## Mg3Cd2ZnTe6 [P-4m2, tetragonal], arsenic at the tellurium position (AsTe) (site 2 of 3), site fraction 1/24
DFT (PBEsol) results
remark: doubtful
net spin magnetisation per cell: 0.290 Bohr magnetons
maximum local spin moment: 0.081 Bohr magnetons

## NiF2 [Cmmm, orthorhombic], copper at the nickel position (CuNi), site fraction 1/8
DFT (PBEsol) results
remark: doubtful: it relaxed to a cell whose proportions differ from the given one's by over 8%
net spin magnetisation per cell: 1 Bohr magnetons
maximum local spin moment: 1.591 Bohr magnetons

## B4 MgSe, sodium at the magnesium position (NaMg), site fraction 1/18
GAM results
net spin magnetisation per cell: 0.999 Bohr magnetons
maximum local spin moment: 0.126 Bohr magnetons

## ScAg3As2O8 [C2/m, monoclinic], nitrogen at the oxygen position (NO) (site 1 of 3), site fraction 1/16
DFT (PBEsol) results
remark: doubtful: the moment doesn't fit the electron count, so bands are partly filled on this k-mesh
net spin magnetisation per cell: 0.898 Bohr magnetons
maximum local spin moment: 0.227 Bohr magnetons

## GaAlBN3 [P21, monoclinic], germanium at the boron position (GeB), site fraction 1/6
DFT (PBEsol) results
remark: doubtful: the cell isn't fully relaxed
net spin magnetisation per cell: 0.926 Bohr magnetons
maximum local spin moment: 0.121 Bohr magnetons

## ZrTiGe2O8 [Cm, monoclinic], neutral interstitial hydrogen (H(i)), 36 atoms per supercell
MS1 results
net spin magnetisation per cell: 1 Bohr magnetons
maximum local spin moment: 0.805 Bohr magnetons

## LiZn2GaO4 [I-42m, tetragonal], neutral lithium monovacancy (VLi), 32 atoms per supercell
r2SCAN+D3(BJ) results
net spin magnetisation per cell: 1 Bohr magnetons
maximum local spin moment: 0.170 Bohr magnetons

## cubic Hf3N4, lithium at the hafnium position (LiHf), site fraction 1/12
LDA+U results
remark: doubtful
net spin magnetisation per cell: 0.259 Bohr magnetons
maximum local spin moment: 0.038 Bohr magnetons

## In3SeF7, O substituting for F (site 1 of 3) in a sheet, 1 in 21
r2SCAN+rVV10 results
net spin magnetisation per cell: 1 Bohr magnetons
maximum local spin moment: 0.195 Bohr magnetons

## CdInAlSe4 [I-4, tetragonal], chlorine at the selenium position (ClSe), site fraction 1/20
DFT (PBEsol) results
remark: doubtful
net spin magnetisation per cell: 0.250 Bohr magnetons
maximum local spin moment: 0.060 Bohr magnetons

## BiInO3 [Pnma, orthorhombic], titanium at the indium position (TiIn), site fraction 1/8
DFT (r2SCAN) results
net spin magnetisation per cell: 1 Bohr magnetons
maximum local spin moment: 0.729 Bohr magnetons

## Co3Cu2 [Cm, monoclinic], neutral interstitial nitrogen (N(i)), 30 atoms per supercell
BEEF-vdW results
remark: doubtful
net spin magnetisation per cell: 26.65 Bohr magnetons

## Rb2CuVS4 [Fddd, orthorhombic], tin at the vanadium position (Sn(V)), site fraction 1/4
r2SCAN+rVV10 results
net spin magnetisation per cell: 0.998 Bohr magnetons
maximum local spin moment: 0.182 Bohr magnetons

## CuHgF5 [C2/m, monoclinic], cadmium at the copper position (CdCu), site fraction 1/4
DFT (r2SCAN) results
remark: doubtful: the moment doesn't fit the electron count, so bands are partly filled on this k-mesh
net spin magnetisation per cell: 1.859 Bohr magnetons
maximum local spin moment: 1.090 Bohr magnetons

## Cs2NaVI6 [P-3m1], neutral Cs interstitial, 30-atom cell
hybrid DFT (HSE06) results
net spin magnetisation per cell: 7 Bohr magnetons
maximum local spin moment: 2.762 Bohr magnetons

## Mg2Cd4S3Se3 [P2/m], neutral Cd vacancy (site 2 of 3), 24-atom cell
DFT (PBEsol) results
remark: doubtful
net spin magnetisation per cell: 0.176 Bohr magnetons
maximum local spin moment: 0.018 Bohr magnetons

## Sr2MnGe2OS6 [P-421m], Cl substituting for O, 1 in 4
DSH results
remark: not the ground state
net spin magnetisation per cell: 19 Bohr magnetons
maximum local spin moment: 4.547 Bohr magnetons

## Sc2GaAl5N8 [Cm, monoclinic], neutral aluminum monovacancy (VAl) (site 2 of 4), 64 atoms per supercell
r2SCAN+D3(BJ) results
net spin magnetisation per cell: 3 Bohr magnetons
maximum local spin moment: 0.620 Bohr magnetons

## ordered LiCl0.5Br0.5 [I-42d, tetragonal], sulfur at the chlorine position (SCl), site fraction 1/8
MS-PBEl results
net spin magnetisation per cell: 1.002 Bohr magnetons
maximum local spin moment: 0.486 Bohr magnetons

## KNa2YI6 [R3, rhombohedral], neutral sodium monovacancy (VNa) (site 2 of 2), 30 atoms per supercell
EV93 results
net spin magnetisation per cell: 1.005 Bohr magnetons
maximum local spin moment: 0.096 Bohr magnetons

## M-YTaO4 [C2/c], Mo substituting for Ta, 12.5% Mo
AM05 results
net spin magnetisation per cell: 1 Bohr magnetons
maximum local spin moment: 0.712 Bohr magnetons

## TiAl2Br8 [C2/c, monoclinic], mercury at the aluminum position (HgAl), site fraction 1/8
r2SCAN+D3(BJ) results
net spin magnetisation per cell: 7 Bohr magnetons
maximum local spin moment: 1.673 Bohr magnetons

## Sc2Ga3AlN6 [P2/m, monoclinic], neutral gallium monovacancy (VGa) (site 2 of 2), 24 atoms per supercell
DFT (r2SCAN) results
net spin magnetisation per cell: 2.917 Bohr magnetons
maximum local spin moment: 0.321 Bohr magnetons

## wolframite-type InVO4 [P2/c, monoclinic], hydrogen at the oxygen position (H(O)) (4-fold site), site fraction 1/32
DD-RSH-CAM results
net spin magnetisation per cell: 1 Bohr magnetons
maximum local spin moment: 1.013 Bohr magnetons

## CuAlS2 [P-4m2], Co substituting for Cu, 1 in 16
DFT (r2SCAN) results
net spin magnetisation per cell: 2 Bohr magnetons
maximum local spin moment: 1.788 Bohr magnetons

## TiSnPt2S8 [P3m1, trigonal], neutral platinum monovacancy (VPt) (site 1 of 2), 36 atoms per supercell
r2SCAN+rVV10 results
remark: doubtful: the moment doesn't fit the electron count, so bands are partly filled on this k-mesh
net spin magnetisation per cell: 2.75 Bohr magnetons
maximum local spin moment: 0.460 Bohr magnetons

## AlSnO3 [P-31m, trigonal], zinc at the aluminum position (ZnAl), site fraction 1/6
DFT (PBEsol) results
net spin magnetisation per cell: 1 Bohr magnetons
maximum local spin moment: 0.146 Bohr magnetons

## YBiO3 [C2/c, monoclinic], lead at the bismuth position (PbBi), site fraction 1/8
r2SCAN+rVV10 results
net spin magnetisation per cell: 1 Bohr magnetons
maximum local spin moment: 0.239 Bohr magnetons

## Rb2OsO2F4 [C2/m, monoclinic], nitrogen at the oxygen position (NO), site fraction 1/8
DFT (PBEsol) results
net spin magnetisation per cell: 0.990 Bohr magnetons
maximum local spin moment: 0.439 Bohr magnetons

## delafossite CuAlO2 [R-3m, rhombohedral], iridium at the copper position (IrCu), site fraction 1/16
vdW-DF-C09 results
remark: doubtful: the moment doesn't fit the electron count, so bands are partly filled on this k-mesh
net spin magnetisation per cell: 1.024 Bohr magnetons
maximum local spin moment: 0.722 Bohr magnetons

## Ca6PtO8 [Fm-3m, cubic], fluorine at the oxygen position (FO) (6-fold site), site fraction 1/32
DFT (PBEsol) results
remark: doubtful
net spin magnetisation per cell: 0.232 Bohr magnetons
maximum local spin moment: 0.028 Bohr magnetons

## palmierite-type Sr3V2O8, niobium at the strontium position (Nb(Sr)) (10-fold site), site fraction 1/6
mBEEF results
net spin magnetisation per cell: 3 Bohr magnetons
maximum local spin moment: 1.920 Bohr magnetons